First-principles data

With HSE06, we obtain for an N dangling bond (backed by two Ga and one Al) near the interface of Si3N4 on the polar faces of Al0.25Ga0.75N (0.8 Å into the Al0.25Ga0.75N from interface 2, the N face, (000-1), of Al0.25Ga0.75N against Si3N4, total charge +1, reaction: N-H + H on an anion → bare N + H2) (remark: one path at one site in one model; an end point may not be fully relaxed; more than one step, with one saddle converged; a lower spin state wasn't relaxed; not checked against measurements) an E_saddle w.r.t. isolated dangling bond (q = 0) + H2(g) + hole at the Al0.25Ga0.75N VB edge of -0.21 eV.